Calculated properties

Sc-Zn compound ScZn3 (No. 194), with the lattice vectors of TiZn3 by SCAN+rVV10 → density of states within about 0.2 eV of the Fermi level 0.444 states/eV per atom
Ta2Se (P4/nmm), -1.6% uniaxial strain along [110] by MN15-L → density of states within about 0.2 eV of the Fermi level 0.629 states/eV per atom